RPBE//rev-vdW-DF2 gives the reaction Si2Cl6* → 2 SiCl3* on Ni/Si-terminated NiSi(111) precovered with 1.9 acac per nm² (1.54 nm² cell, acac: acetylacetonate) (remark: DFT didn't follow the whole path; further bonds break past the saddle) an energy of the transition state relative to the gas-phase reactant of 3.19 eV.

r2SCAN predicts that a Zn atom (bonded to 4 O; 3.11 Å from the defect) at an O vacancy (charge +2; the missing O was bonded to 1 Ga and 2 Zn; nearest metals Zn at 2.3 Å, Zn at 2.6 Å, Ga at 2.9 Å, Zn at 3.1 Å and Zn at 3.1 Å) in amorphous gallium zinc oxide with an atomic Ga:Zn ratio of 1:2 (remark: such values missed their lab check; a learned potential made the glass; the sign means little, as η is near 1) has a quadrupole coupling C_Q of ⁶⁷Zn of 17.1 MHz and a field-gradient asymmetry η of 0.96.